First-principles data

When gaseous AlH(N(CH3)2)2 (at 10 Pa with 100 Pa N2 as the bath gas) is calculated with unimolecular rate theory on PBE0-D3(BJ) (remark: the same calculation in ωB97M-V missed its lab check on main-group rates), the log₁₀ of the overall single-step unimolecular decomposition rate (s⁻¹) at 100 °C is -11.0, the log₁₀ of the overall single-step unimolecular decomposition rate (s⁻¹) at 200 °C is -5.8, the log₁₀ of the overall single-step unimolecular decomposition rate (s⁻¹) at 300 °C is -2.5, the log₁₀ of the overall single-step unimolecular decomposition rate (s⁻¹) at 400 °C is -0.1 and the T(k_tot = 0.01 s⁻¹) for one-step unimolecular decomposition is 315 °C.
When an In atom (with a share of the trapped electrons; neighbours O at 2.17, 2.24, 2.26, 2.26 and 2.49 Å; nearest metal In at 2.95 Å; 4.81 Å from the defect) at an O vacancy holding one H (charge -1; as H on metal; the missing O was bonded to 2 In and 1 Ga; nearest metals Ga at 1.6 Å, In at 2.1 Å, In at 2.7 Å, Ga at 3.5 Å and Ga at 3.6 Å) in amorphous InGaZnO4 quenched at 270 K/ps is calculated with HSE06 ΔSCF on r2SCAN geometries (remark: not checked against measurements; a learned potential made the glass; it may ionize in a larger cell; metals trap two of the electrons, and in HSE06 such forms are almost never as stable as charge +1; without the cell's charged background, about 0.2 eV higher per unit of positive charge), the In 3d core-level binding energy shift relative to the In average in the defect-free film is -0.24 eV.
When the reaction O-[C6H11]* + MoCl5 → O-MoCl4* + [C6H11]Cl at a full inhibitor layer of 3-hexyne (bound by hexyne + H* → C6H11*; 2.5 per nm²), less one molecule per cell, on amorphous HfO2 with 6.7 OH per 100 Å² of surface (slab cell with a surface area of 1.19 nm²) is calculated with rev-vdW-DF2//r2SCAN+rVV10 (remark: not checked against measurements; one patch of a glass that a learned potential made), the transition-state level, with the zero of energy at the separated reactants is 0.34 eV, the activation energy Ea referenced to the adsorbed state is 1.46 eV, the reaction energy before product desorption, relative to the separated reactants is -1.23 eV and the reaction energy including product desorption, relative to the separated reactants is -0.92 eV.
When the reaction Si-O + H2 → Si-H + H-O of one molecule with one Si-O bond in porous organosilicate glass (SiCOH) with two methyl groups to three Si (modelled as Si27C18O45H54) (at one 1.61 Å bond picked as typical, with the attacked Si bonded to 4 O, and the leaving O to 2 Si at an angle of 143° to the bond, in the product) is calculated with r2SCAN+rVV10 (remark: the glass is a bond-switching model), the net atomic charge on the attacked Si (Bader) is 3.14 e, the AIM charge on the departing oxygen atom is -1.46 e, the AIM charge on the attacking hydrogen atom from the reactant molecule is -0.68 e and the net atomic charge of the transferred H from Bader analysis is 0.65 e.
We ran PBEsol + Boltzmann transport with a constant mean free path on CoTe2 (P-3m1) (r2SCAN structure) (remark: the same calculation in r2SCAN missed its lab check; without dispersion, so weakly bound layers or chains may lie too far apart; so anisotropic that a polycrystal's value can lie far from the mean) and found that its low-field ordinary Hall constant at 295 K for a field applied along the a direction (positive if hole-like) is 2.43 ×10⁻¹⁰ m³/C, its low-field ordinary RH (295 K, H ∥ c) is 3.86 ×10⁻¹⁰ m³/C and its directionally averaged low-field Hall coefficient R0 at T = 295 K is 2.91 ×10⁻¹⁰ m³/C.
We ran HSE06 on H_i in a-Ga-Zn-O (Ga:Zn = 5:1) (174-atom supercell, sample 3) (remark: a learned potential made the glass; the activation energy is too high, to judge by measurements) and found that its Em (long-range, from the deepest site), q = +1 is 1.52 eV.
We ran HSE06 ΔSCF on r2SCAN+rVV10 geometries on a C atom (bonded to H and 2 C; one of 3 alike) of intact adsorbed pyridine on clean α-Al2O3(0001) (adsorption density 0.73 nm⁻²) (remark: less sure, as electrons probably drifted into a level that the hole pulls down) and found that its C 1s BE (vs. E_vac of the adsorbate-free surface, one-point calibration to experiment) is 291.44 eV.
We ran r2SCAN + a Boltzmann size-effect model on Lu1 Os2 (P63/mmc) ((0001) single crystal, in-plane transport perpendicular to [11-20], fully diffuse surface scattering (p = 0)) (remark: not checked against measurements; its bulk resistivity comes from a calculation that missed its lab check; the mean free path is too short for Boltzmann transport to be reliable) and found that its resistivity of a 5 nm wide square wire at 295 K is 147 μΩ-cm, its resistivity of a 10 nm wide square wire at 295 K is 131 μΩ-cm and its resistivity of a 20 nm wide square wire at 295 K is 124 μΩ-cm.
We ran r2SCAN on Cu_i migration in Hf (P63/mmc) and found that its m_Cu, lowest-energy state is 0.0 μ_B, its ground-state relaxation volume is 17.9 Å3 and its shortest Cu-Hf distance in the lowest-energy state is 2.40 Å.
We ran r2SCAN+rVV10 on a Si₂Ge-back-bonded Ge dangling bond near the interface of SiO2 with strain-free Si0.5Ge0.5(001) (0.5 Å into the Si0.5Ge0.5 from interface 2, total charge 0, reaction: Ge• + H2 → Ge-H + H) (remark: one path at one site in one model; the released atom ends up bonded, not free; the same calculation in HSE06 missed its lab check) and found that its ΔEIS vs. DB⁰ + H2(g) is -0.11 eV and its reaction energy for infinitely separated reactants and products is 1.45 eV.
When a Cl atom (in Cl3Si; bonded to Si) of the adsorbed product of the step SiCl4 → SiCl3* + Cl* on bare Mo(110) (coverage 0.89 per nm²) is calculated with PBEsol ΔSCF on r2SCAN+rVV10 geometries (remark: its lab check passed, but had no case like this; the product may have lower forms; a charge-transfer final state, so the main line may lie higher), the binding energy of the Cl 2p3/2 photoemission line (zero at the Fermi level, calibrated using one measured line) is 199.23 eV.
We ran rev-vdW-DF2 on the dissociation step *Rh(PF3)2 → *Rh(PF3) + *PF3 on the (111) facet of Rh (remark: this method puts whole depositions too far uphill) and found that its ΔE_rxn (species adsorbed separately) is -0.05 eV.
We ran r2SCAN on r2SCAN+rVV10 geometries on a surface N atom (bonded to 2 H and Si; accepting an H bond from N; level with the surface's top heavy atom; one of 9 alike) of β-Si3N4(0001) slab terminated by 6.0 NH2 and 6.0 NH per square nanometer of surface and found that its ground-state QTAIM charge of N is -1.62 e and its Bader charge of N with the core hole (hole charge included) is -1.42 e.
When [MoO2(C4H4O5)(H2O)2]⁰(aq) (distorted octahedral, singlet, ligand bound by 1 alcohol O and 1 carboxyl O, protonated at carboxyl O; ligand, in any protonation state: L-malate) is calculated with B3LYP-D4/C-PCM with no outer waters, the O–H bond length of the H with the most positive partial charge is 0.974 Å, the vibrational zero-point energy is 381.9 kJ/mol and the ligancy of Mo is 6.
We ran detailed balance with unit sticking on optB88-vdW//rev-vdW-DF2 on SiH3F adsorbed on Si-terminated NbSi2(10-12) (remark: the same calculation in rev-vdW-DF2 missed its lab check on binding energies; some starts fell apart, so it may be short-lived) and found that its log10 of the desorption rate constant in s⁻¹ at 200 °C is 8.0, its log10 of the desorption rate constant in s⁻¹ at 300 °C is 9.5 and its log10 of the desorption rate constant in s⁻¹ at 400 °C is 10.6.
We ran r2SCAN+rVV10//rev-vdW-DF2 on CO(ads) on tetragonal WSi2(112), Si termination (lateral cell area: 1.24 nm²) (remark: not checked against measurements; the surface itself rearranges; at best metastable in rev-vdW-DF2; lies above a mixture of thinner and denser layers in rev-vdW-DF2) and found that its E_ads per adsorbate at 9.6 nm⁻² (average, negative = bound) is -0.68 eV.